DFT results

MoLiP₂O₇ (P1) | r²SCAN+U (remark: the magnetic order is undecided) | net magnetic moment: 0.27 μB/atom
Ti2Nb2Ga (I4/mmm) | r²SCAN | net magnetic moment: 0.00 μB/atom
AuCs₂ICl₆ (I4/mmm) | r²SCAN+rVV10 | net magnetic moment: 0.00 μB/atom
Bi₃SnAuRh (Cm) | r²SCAN | net magnetic moment: 0.00 μB/atom
GaMg₂Y (Cmcm) | r²SCAN | net magnetic moment: 0.07 μB/atom
InAgRb₂Br₆ (P2₁/c) | r²SCAN+rVV10 | net magnetic moment: 0.00 μB/atom
LiNaCs₂F₄ (C2) | r²SCAN | net magnetic moment: 0.00 μB/atom
Pb₄IF₇ (Cmcm) | r²SCAN | net magnetic moment: 0.00 μB/atom